Simulation summary

Pm-3m ZrRh3(111) on Cmc21 Si2N2O(100)
functional: r2SCAN+rVV10 with HSE06 band edges
remark: this method failed a lab check: a barrier's change between two metals on one substrate
Schottky barrier to the conduction band: 4.25 eV
Schottky barrier to the valence band: 2.40 eV

TlBiS2(0001) (R-3m)/Al2O3(0001) (R-3c)
functional: r2SCAN+rVV10
work of separation per unit area: 0.58 J m-2
shortest film–substrate distance: 2.36 Å
interface dipole potential: -0.06 eV

WS2(0001) (P6_3/mmc) with a Zn2V2O7(110) (C2/m) overlayer
functional: r2SCAN+rVV10 with HSE06 band edges
valence-band edge of Zn2V2O7 above that of WS2: -2.72 eV
conduction-band edge of Zn2V2O7 above that of WS2: -0.77 eV

Sn in place of Si at the interface of TiSi(101) on Si(001), 1.69×10¹⁴ per cm²
functional: HSE
remark: an idealized interface; the same calculation in r2SCAN failed its lab check
energy of the substitutional solute deep inside the Si region, relative to the primary interface site: 0.34 eV
E(Si site, 3rd atomic layer of Si) − E(main interface site): 0.24 eV
relative energy (Si site in the 2nd Si atomic layer vs. main interface site): 0.21 eV
total energy with the impurity replacing Si in the first atomic layer of TiSi minus that with it at the main interface site: 0.00 eV
dopant energy on the Si sublattice deep inside TiSi, relative to the primary interface site: 1.55 eV

amorphous SiO2/largely crystalline HfO2 with an oxide layer of 75% Y and 25% P
functional: r²SCAN
remark: a learned potential made the glass
threshold voltage shift: -0.339 V
thickness increment Δt: 2.918 Å
formation energy per cation from the crystalline oxide: -0.375 eV

MoNi4/AlGaSb2(110) interface
functional: r2SCAN with HSE06 band edges
remark: this method failed its lab check
Schottky barrier to the conduction band: 0.46 eV
Schottky barrier to the valence band: 0.38 eV

In2Se3-tet on GaGeTe
functional: HSE06 with r2SCAN's spin-orbit shift
calculated energy gap of GaGeTe: 1.585 eV
calculated energy gap of In2Se3-tet: 1.504 eV

Ni(111)/LaPO4(010) interface
functional: r2SCAN+rVV10
remark: this method failed a lab check: a work of adhesion's change between two substrates
interface separation energy: 0.79 J m-2
metal–substrate work of adhesion Wa (not exceeding 2σ_metal): 0.79 J m-2
wetting angle: 133 deg

amorphous SiO2/largely crystalline HfO2 with an oxide layer whose cations are 75% Yb and 25% Mg
functional: r²SCAN
remark: a learned potential made the glass
threshold voltage shift: -0.277 V
thickness increment Δt: 2.196 Å
formation energy per cation from the crystalline oxide: 0.157 eV

Sc2S3(001) (Fddd)/GeO2(100) (P4_2/mnm)
functional: r2SCAN+rVV10
work of separation per unit area: 0.46 J m-2
shortest film–substrate distance: 2.17 Å
interface dipole potential: -0.68 eV

antimonene monolayer contacted by Au(100)
functional: r2SCAN+rVV10 with HSE06 band edges
remark: this method failed a lab check: a barrier's change between two contacts, against spectra
Schottky barrier to the conduction band: 0.771 eV
Schottky barrier to the valence band: 0.698 eV

Sr2PdO3(001) (Immm)/HfO2(111) (Fm-3m)
functional: r2SCAN+rVV10
work of separation per unit area: 1.05 J m-2
shortest film–substrate distance: 1.97 Å
interface dipole potential: -2.05 eV

SrZrO3(101) (Pnma)/Pd(100) (Fm-3m)
functional: r2SCAN+rVV10
remark: it rests on a soft mode; an idealized interface; this method failed its lab check
relaxed-ion inverse interface capacitance: -0.2 m²/F
relaxed-ion equivalent oxide thickness change ΔEOT: -0.1 Å

SrCN2(01-12) (R-3m)/Y2MoO6(010) (C2/c)
functional: r2SCAN+rVV10
work of separation per unit area: 1.15 J m-2
shortest film–substrate distance: 2.29 Å
interface dipole potential: -1.41 eV

MgAl2O4(100) (Fd-3m)/Ni(100) (Fm-3m)
functional: r2SCAN+rVV10
remark: this method missed its lab check
film material's bulk static relative permittivity normal to the interface: 7.88
clamped-ion bulk permittivity of the film material in the film thickness direction: 2.94

HfSi/Si(100) interface, with interfacial Te
functional: r2SCAN with HSE06 band edges
remark: this method failed its lab check
Schottky barrier to the conduction band: 0.42 eV
Schottky barrier to the valence band: 0.70 eV

BAs(110) (F-43m)/ZnSb2O6(101) (P4_2/mnm)
functional: r2SCAN+rVV10
work of separation per unit area: 1.99 J m-2
shortest film–substrate distance: 1.39 Å
interface dipole potential: -0.84 eV

GaN(11-20) (P6_3mc)/RuP2(010) (Pnnm)
functional: r2SCAN+rVV10
work of separation per unit area: 2.05 J m-2
shortest film–substrate distance: 1.70 Å
interface dipole potential: -0.48 eV

β-In0.25Ga1.75O3/β-AlIn0.5Ga0.5O3 on β-In0.25Ga1.75O3(010)
functional: a dielectric-dependent hybrid+SOC
conduction-band edge of β-AlIn0.5Ga0.5O3 above that of β-In0.25Ga1.75O3: 0.312 eV
calculated energy gap of β-In0.25Ga1.75O3: 4.747 eV
calculated energy gap of β-AlIn0.5Ga0.5O3: 5.085 eV

LaIr2/GaAs(100) interface
functional: r2SCAN with HSE06 band edges
remark: this method failed its lab check
Schottky barrier to the conduction band: 0.40 eV
Schottky barrier to the valence band: 0.82 eV

Ni3Ru electrode on a-HfSiO4
functional: r²SCAN
remark: a learned potential made the glass; this method failed a lab check: effective work function on HfO₂
effective work function: 4.673 eV

LiZn(100) (Fd-3m)/BaSiF6(10-10) (R-3m) interface
functional: r2SCAN+rVV10 with HSE06 band edges
remark: this method failed a lab check: a barrier's change between two metals on one substrate
Schottky barrier to the conduction band: 2.45 eV
Schottky barrier to the valence band: 7.86 eV

P63mc Ru7B3(0001) on F-43m CuCl(111)A
functional: r2SCAN+rVV10
shortest film–substrate distance: 2.19 Å
interface dipole potential: 0.24 eV

CuZn(110) on B-ended NbB2(0001) (aluminium diboride structure)
functional: r2SCAN+rVV10
interface separation energy: 2.86 J m-2
metal–substrate work of adhesion Wa (not exceeding 2σ_metal): 2.86 J m-2
wetting angle: 40 deg
equilibrium interfacial distance d0: 1.91 Å